triclinic Na$_{4}$SnO$_{4}$ (sodium orthostannate) (space group P-1), -1.5% uniaxial strain along [001]
functional: GGA-PBEsol
unit-cell edge length a: 5.896 angstrom
lattice constant b: 5.908 angstrom
c: 8.714 angstrom
ρ$_{calc}$: 3.405 g cm⁻³
avg. NN distance r$_{NN}$: 2.127 angstrom
shortest bond length from Na to its first coordination sphere: 2.286 angstrom

orthorhombic Mg1 O7 Zn6 (space group Imm2)
functional: GGA-PBE
atomic volume: 12.4 Å3/atom

tetragonal ordered Hf$_{0.75}$Zr$_{0.25}$O$_{2}$ (space group P-42m), -0.75% biaxial strain in the (001) plane
functional: GGA-PBE
directional harmonic mean hole mass ⟨1/m$_{h}$*⟩⁻¹: 1.294 m_0
energy relative to the unstrained structure: 2.194 meV atom⁻¹
mean in-plane stress σ$_{∥}$ (positive = tensile): -4.176 GPa

Cs3RbF4 (space group Cmmm)
functional: GGA-PBE
unit-cell edge length a: 8.537 angstrom
lattice constant b: 12.07 angstrom
c: 4.263 angstrom
ρ$_{calc}$: 4.237 g cm⁻³
avg. NN distance r$_{NN}$: 2.987 angstrom

trigonal Fe2 Mn1 Ni9 (space group P-3m1), +4.5% biaxial strain in the (0001) plane
functional: MEAM (force field)
energy relative to the unstrained structure: 40.54 meV atom⁻¹
mean in-plane stress σ$_{∥}$ (positive = tensile): 11.48 GPa

rhombohedral Cu4 Ge1 P10 (space group R3m)
functional: PBE+D3
D(E) averaged from about 0.4 eV below to about 0.4 eV above E$_{F}$: 0.096 states/eV per atom

rhombohedral Cr3 O6 Ti1 (space group R3)
functional: GGA-PBEsol
atomic volume: 9.5 Å3/atom

HfZrO4 (space group Cmmm), +1% biaxial strain in the (001) plane
functional: GGA-PBE
longest center-to-vertex distance in the Hf coordination polyhedron: 2.116 angstrom
ε$_{⊥}$ (normal to the (001) plane): -0.601 %

Hf1 S1 Se1, nanosheet
functional: HSE06@PBE
computed bandgap energy: 1.55 eV

orthorhombic ordered W$_{0.5}$Mo$_{0.5}$N (space group Pmm2)
functional: PET-OMat-S (machine-learned potential)
remark: without LO-TO splitting
highest Γ-point phonon frequency: 587 cm^-1

Hf1 O1 Se1, nanosheet, +0.5% biaxial strain in its plane
functional: HSE06@PBE
computed bandgap energy: 2.02 eV

trigonal S1 Se3 Ti1 W1 (space group P3m1), +2% biaxial strain in the (0001) plane
functional: GFN1-xTB (tight binding)
atomic volume: 18.8 Å3/atom

monoclinic Mg1 Re1 S4 (space group P2/m)
functional: GGA-PBEsol
D(E) averaged from about 0.2 eV below to about 0.2 eV above E$_{F}$: 0.519 states/eV per atom

orthorhombic N3 Nb1 Ti1 V1 (space group Imm2), -1.5% uniaxial strain along [100]
functional: GGA-PBE
unit-cell edge length a: 2.960 angstrom
lattice constant b: 4.292 angstrom
c: 9.173 angstrom
ρ$_{calc}$: 6.662 g cm⁻³
avg. NN distance r$_{NN}$: 2.093 angstrom
shortest bond length from Nb to its first coordination sphere: 2.147 angstrom

AgMgAuSn (space group F-43m)
functional: GGA-PBE
atomic volume: 20.1 Å3/atom

NbSiBi (space group P4/nmm)
functional: r²SCAN
bulk modulus B$_{0}$: 119 GPa